Computed values

| Crystal | System | Theory | Remark | Result |
|---|---|---|---|---|
| I4/mmm In(101) on P3121 Te(10-10) | - | r²SCAN+rVV10 with HSE06 band edges | this method failed a lab check: a barrier's change between two metals on one substrate | n-type Schottky barrier height 0.49 eV; p-type Schottky barrier height -0.08 eV |
| monoclinic Y2SiO5(20-1) with a cubic LaZn(110) overlayer | - | r²SCAN+rVV10 with HSE06 band edges | this method failed a lab check: a barrier's change between two metals on one substrate | n-type Schottky barrier height 1.68 eV; p-type Schottky barrier height 4.88 eV |
| LaRh2/GaN(000-1) metal-semiconductor junction | - | r²SCAN with HSE06 band edges | this method failed its lab check | n-type Schottky barrier height 0.57 eV; p-type Schottky barrier height 2.58 eV |
| LaInO3(100)/Ir(001) interface | - | r²SCAN+rVV10 with HSE06 band edges | - | n-type Schottky barrier height 1.70 eV |
| InP/amorphous GaO1.09N0.27 interface | - | r²SCAN with hybrid band edges | a learned potential made the glass; this method failed its lab check | conduction band offset (GaO1.09N0.27 relative to InP) 0.614 eV; valence band offset (InP relative to GaO1.09N0.27) 1.69 eV |
| CeO2(111)/Cu(001) interface | - | r²SCAN+rVV10 with HSE06 band edges | - | n-type Schottky barrier height 0.80 eV |
| the interface of Pt(311) on GaN(10-10) | - | r²SCAN | an idealized interface; this method failed its lab check on Si and Ge | barrier height for electrons (ΦB,n) 1.44 eV; p-type Schottky barrier height 0.92 eV |
| VGe2/diamond(001) metal-semiconductor junction | - | r²SCAN with HSE06 band edges | this method failed its lab check | n-type Schottky barrier height 3.95 eV; p-type Schottky barrier height 1.35 eV |
| Tm/6H-SiC(0001) metal-semiconductor junction | - | r²SCAN with HSE06 band edges | this method failed its lab check; 4f levels left out | n-type Schottky barrier height 1.12 eV; p-type Schottky barrier height 1.78 eV |
| Sn(100) on Mg2SiO4(100) (olivine structure) | - | r²SCAN+rVV10 with HSE06 band edges | - | n-type Schottky barrier height 3.55 eV |
| Bi in place of Ge or Si at the interface of NiSi0.5Ge0.5(010) on Si0.5Ge0.5(001) | 1.62×10¹⁴ per cm² | HSE06 | an idealized interface; the same calculation in r2SCAN failed its lab check | barrier height for electrons (ΦB,n) 0.52 eV; p-type Schottky barrier height 0.40 eV |
| Pd3B on AlN(10-10) | - | r²SCAN with HSE06 band edges | this method failed its lab check | n-type Schottky barrier height 3.08 eV; p-type Schottky barrier height 2.53 eV |